We ran DD-r2SCAN on the rhodium interstitial (Rh(i)) in monoclinic hafnia (spin magnetic moments of 1 and 0 μB in charge states +2 and +1, respectively) (remark: such values missed their lab check) and found that its vertical luminescence energy for conduction-band electron capture, initial defect charge +2 is 2.84 eV and its E_opt (vertical), electron photoionization to the conduction band from charge +1 is 4.78 eV.
We ran DD-r2SCAN on the iron interstitial neighboring the hydrogen interstitial (Fe(i)–H(i)) in diamond cubic silicon (spin-polarized, total moment 3 μB at charge state +2 and 2 μB at charge state +1, not the lowest-energy structure but a metastable one at charge state +2) (remark: one charge would lose its carrier to a band; such values missed their lab check) and found that its vertical luminescence energy for conduction-band electron capture, initial defect charge +2 is 1.04 eV and its vertical hole photoionization energy of the defect in charge state +2 is 0.11 eV.
We ran HISS on a silver atom occupying a silicon lattice site (AgSi) in β-silicon nitride (spin magnetic moments of 2 and 1 μB in charge states -1 and -2, respectively) (remark: such values missed their lab check) and found that its vertical luminescence energy for conduction-band electron capture, initial defect charge -1 is 3.75 eV, its E_opt (vertical), electron photoionization to the conduction band from charge -2 is 5.04 eV, its vertical PL energy, valence band hole captured by the defect at q = -2 is 1.59 eV and its vertical hole photoionization energy of the defect in charge state -1 is 2.87 eV.
We ran HSE06 on the iridium interstitial (Ir(i)) in 4H-silicon carbide (spin magnetic moments of 0 and 1 μB in charge states +1 and 0, respectively) (remark: such energies were too low in their lab check) and found that its vertical luminescence energy for conduction-band electron capture, initial defect charge +1 is 0.81 eV, its E_opt (vertical), electron photoionization to the conduction band from charge 0 is 2.11 eV, its vertical PL energy, valence band hole captured by the defect at q = 0 is 1.03 eV and its vertical hole photoionization energy of the defect in charge state +1 is 2.33 eV.